Calculated properties

crystal & case & theory & remark & result \\
\hline
W_5 cluster on the clean IrO2(110) surface & most stable structure located, not reacted with the substrate & r2SCAN+rVV10 & this method missed its lab check; may include a change of the surface itself; a larger cell may hold a lower, longer shape; rests on an intact structure that is metastable against reacting with the surface; the thin slab distorts & dissociation energy for loss of one atom as an isolated adatom 0.69 eV \\
Re_5 on Si(111):CH3, one CH3 per outermost Si atom & most stable structure located, not reacted with the substrate & rev-vdW-DF2 & the same calculation in r2SCAN+rVV10 missed its lab check; may include a change of the surface itself; rests on an intact structure that is metastable against reacting with the surface & dissociation energy for loss of one atom as an isolated adatom 4.97 eV \\
cluster of 4 Fe atoms on a WS2 monolayer & most stable structure located, not reacted with the substrate & PBEsol & the same calculation in r2SCAN+rVV10 missed its lab check; rests on an intact structure that is metastable against reacting with the surface & dissociation energy for loss of one atom as an isolated adatom 1.72 eV; splitting energy into 2-atom + 2-atom adsorbed clusters 2.14 eV \\
Re_4 cluster on the clean ZrN(100) surface & most stable structure located, not reacted with the substrate & r2SCAN+rVV10 & this method missed its lab check; the program warned about an electronic state & dissociation energy for loss of one atom as an isolated adatom 2.90 eV \\
Nb_4 cluster on the clean TiC(100) surface & most stable structure located, not reacted with the substrate & PBEsol & the same calculation in r2SCAN+rVV10 missed its lab check; rests on an intact structure that is metastable against reacting with the surface & dissociation energy for loss of one atom as an isolated adatom 1.78 eV \\
4-atom iron cluster on the bare (0001) face of β-Si3N4 & most stable structure located, not reacted with the substrate & PBEsol & the same calculation in r2SCAN+rVV10 missed its lab check; an atom lies within the surface; includes a change of depth between the clusters; the surface is metastable, as it has a lower form & dissociation energy for loss of one atom as an isolated adatom 0.02 eV \\
Fe4/Ti(0001) & most stable structure located, not reacted with the substrate & r2SCAN+rVV10 & this method missed its lab check; rests on an intact structure that is metastable against reacting with the surface; the slab's magnetism may be an artefact; its magnetic state differs between methods & dissociation energy for loss of one atom as an isolated adatom 0.39 eV \\
cluster of 4 Ag atoms on a MoSe2 monolayer & most stable structure located, not reacted with the substrate & r2SCAN+rVV10 & this method missed its lab check; the program warned about an electronic state & dissociation energy for loss of one atom as an isolated adatom 1.33 eV \\